First-principles data

ZrMg6S8 (space group Fm-3m, cubic) by r2SCAN => density ρ 2.90 g cm⁻³, E_hull (compound itself excluded from the hull) 18 meV/atom, E_coh per atom 4.31 eV per atom
strontium monofluorophosphate (SrPO3F) (space group P2_1/c, monoclinic) by HSE06 => volume per atom 13.9 Å³/atom
Bi2MnZr6 (space group P-62m, hexagonal) by r2SCAN => elongation of the Wulff shape 1.23, flatness of the crystal's equilibrium form 1, area fraction of the dominant facet family in the Wulff shape 42 %, ⟨γ⟩_Wulff 1.354 J/m², formation energy of a 5 nm nanoparticle -0.100 eV per atom, sphericity of the equilibrium crystal shape 0.95
AlRbSiO4 (space group Pnma, orthorhombic), without spin polarization by r2SCAN => formation energy from the elements -3.02 eV per atom
Fe3Sn7 (space group Im-3m), (111) surface by r2SCAN => surface energy per unit area 0.63 J/m²
Sc5C (space group C2/m, monoclinic) by r2SCAN => density ρ 3.03 g cm⁻³, E_hull (compound itself excluded from the hull) 50 meV/atom, E_coh per atom 4.86 eV per atom, density of states at the Fermi energy 0.65 per eV per atom
Na2RbBN2 (space group I4/mmm, tetragonal) by r2SCAN => elongation of the Wulff shape 1.54, flatness of the crystal's equilibrium form 1, area fraction of the dominant facet family in the Wulff shape 87 %, ⟨γ⟩_Wulff 0.55 J/m², formation energy of a 5 nm nanoparticle -0.586 eV per atom, sphericity of the equilibrium crystal shape 0.858
diopside (calcium magnesium metasilicate) (space group C2/c, monoclinic) by r2SCAN => incompressibility 116 GPa [experimental value: bulk modulus = 108 GPa (diopside)]
Sn3Ca2O8 (space group C2/m, monoclinic) by G0W0 with the Bethe-Salpeter equation (from r²SCAN) => G0W0-BSE energy of the first direct exciton 4.77 eV, theoretical excitonic binding energy entering the optical bandgap 0.50 eV
double perovskite NbAlCa2O6 by r2SCAN => formation energy from the elements -3.29 eV per atom
Ag3PSe4 (space group Pmn21) by r²SCAN+rVV10 => formation energy from the elements -0.14 eV per atom
Ti3Zr4Pb8SiO24 (space group I4mm, tetragonal), (105) slab by r2SCAN => surface energy per unit area 0.89 J/m²